Computed values

r²SCAN+rVV10 predicts that trigonal Cs₂NaSn₃Sb₃ (space group P3m1, #156) (temperature: 300) has a c-axis κ_lat at room temperature from first-principles Boltzmann transport (r²SCAN) of 0.63 W/(m K). DFT (r2SCAN) gives tetragonal ZrGeO₄ (space group I4₁/a, #88) (temperature: 300) a c-axis κ_lat at room temperature from first-principles Boltzmann transport (r²SCAN) of 9.65 W/(m K). DFT (r2SCAN) gives tetragonal Ag₂CuTaTe₄ (space group P-42m, #111) (temperature: 300) a c-axis κ_lat at room temperature from first-principles Boltzmann transport (r²SCAN) of 3.22 W/(m K). DFT (r2SCAN) gives hexagonal CaO (space group P6₃/mmc, #194) (temperature: 300, grain: 20) a c-axis κ_lat at room temperature from first-principles Boltzmann transport (r²SCAN) of 64.49 W/(m K). Experiment gives CaO (Fm-3m) a thermal conductivity of 13.9 W/(m K) (ceramic, pore-free).